Calculated properties

- gaseous C2H5F, name: fluoroethane: binary-encounter-Bethe (BEB) theory on G0W0 levels//ωB97X-D3(BJ) (remark: not checked against measurements) total electron-impact ionization cross section at 15 eV 0.278 Å², total electron-impact ionization cross section at 20 eV 1.50 Å², total electron-impact ionization cross section at 30 eV 3.73 Å², total electron-impact ionization cross section at 50 eV 5.88 Å², total electron-impact ionization cross section at 70 eV 6.56 Å², total electron-impact ionization cross section at 100 eV 6.66 Å²